DFT results

Q: What does r²SCAN give for an In atom (bonded to 5 O; 3.92 Å from the defect) at an O vacancy (charge +2; the missing O was bonded to 4 In; nearest metals In at 2.1 Å, In at 2.4 Å, In at 2.4 Å, In at 2.7 Å and In at 3.6 Å) in amorphous phase of In-Ga-Zn-O with 10:1:1 cation stoichiometry (remark: such values missed their lab check, which had only other elements; a learned potential made the glass; the sign means little, as η is near 1)?
A: The ¹¹⁵In NMR quadrupolar coupling parameter C_Q is 198 MHz and the electric-field-gradient (EFG) asymmetry η is 0.99.

Q: What does HSE06 on r²SCAN geometries give for an In atom (bonded to 6 O at 2.06 to 2.30 Å) in amorphous In-Zn oxide (In:Zn = 5:1) (defect-free, quenched sample 6) (remark: such values missed their lab check, which had only other elements; a learned potential made the glass)?
A: The ¹¹⁵In NMR quadrupolar coupling parameter C_Q is -150 MHz.

Q: What does r²SCAN give for an In atom (bonded to 6 O at 2.08 to 2.61 Å) in amorphous In-Ga-Zn oxide (In:Ga:Zn = 4:1:1) (defect-free, quenched sample 7) (remark: such values missed their lab check, which had only other elements; a learned potential made the glass)?
A: The ¹¹⁵In NMR quadrupolar coupling parameter C_Q is 264 MHz and the electric-field-gradient (EFG) asymmetry η is 0.50.

Q: What does r²SCAN give for an In atom (bonded to 5 O at 2.09 to 2.22 Å) in amorphous oxide of In and Ga in the atomic ratio 1:2 (defect-free, quenched sample 8) (remark: such values missed their lab check, which had only other elements; a learned potential made the glass)?
A: The ¹¹⁵In NMR quadrupolar coupling parameter C_Q is -190 MHz and the electric-field-gradient (EFG) asymmetry η is 0.79.

Task: estimate the LAK on r²SCAN geometries result for an In atom (bonded to 6 O; 2.82 Å from the defect) at interstitial H (charge -1; as a hydroxyl; nearest metals Zn at 2.6 Å, Zn at 2.6 Å, In at 2.6 Å, In at 2.8 Å and In at 2.8 Å) in amorphous phase of In-Ga-Zn-O with 2:1:3 cation stoichiometry (remark: such values missed their lab check, which had only other elements; a learned potential made the glass; it may ionize in a larger cell; metals trap two of the electrons, and in HSE06 such forms are almost never as stable as charge +1; includes a lasting rearrangement of the glass).
Answer: ¹¹⁵In NMR quadrupolar coupling parameter C_Q 207 MHz

Task: estimate the LAK on r²SCAN geometries result for an In atom (with a share of the trapped electrons; neighbours O at 2.08, 2.15, 2.19 and 2.35 Å; nearest metal In at 2.93 Å; 2.26 Å from the defect) at interstitial H (charge -1; as a hydroxyl; nearest metals Zn at 2.2 Å, In at 2.3 Å, In at 2.4 Å, In at 2.6 Å and Zn at 2.7 Å) in amorphous oxide of In and Zn in the atomic ratio 2:1 (remark: such values missed their lab check, which had only other elements; a learned potential made the glass; it may ionize in a larger cell; metals trap two of the electrons, and in HSE06 such forms are almost never as stable as charge +1; includes a lasting rearrangement of the glass).
Answer: ¹¹⁵In NMR quadrupolar coupling parameter C_Q -303 MHz and electric-field-gradient (EFG) asymmetry η 0.68

Task: estimate the r²SCAN result for an In atom (bonded to 4 O; to 5 O without the defect; 2.46 Å from the defect) at an O vacancy with one H 3.3 Å away (charge -1; as H on metal; the missing O was bonded to 3 In and 1 Zn; the metals nearest to the vacant site are In at 1.7 Å, In at 2.1 Å, In at 2.5 Å, In at 2.7 Å and Zn at 3.7 Å) in amorphous phase of In-Ga-Zn-O with 3:1:2 cation stoichiometry (remark: such values missed their lab check, which had only other elements; a learned potential made the glass; it may ionize in a larger cell; metals trap two of the electrons, and in HSE06 such forms are almost never as stable as charge +1).
Answer: ¹¹⁵In NMR quadrupolar coupling parameter C_Q -292 MHz and electric-field-gradient (EFG) asymmetry η 0.81

Task: estimate the r²SCAN result for an In atom (bonded to 5 O; 3.15 Å from the defect) at interstitial H (charge -1; as H on metal; nearest metals In at 2.1 Å, In at 2.2 Å, In at 2.4 Å, In at 2.5 Å and In at 3.2 Å) in amorphous In2O3 (remark: such values missed their lab check, which had only other elements; a learned potential made the glass; usually not the lowest form at this charge; includes a lasting rearrangement of the glass).
Answer: ¹¹⁵In NMR quadrupolar coupling parameter C_Q 106 MHz and electric-field-gradient (EFG) asymmetry η 0.81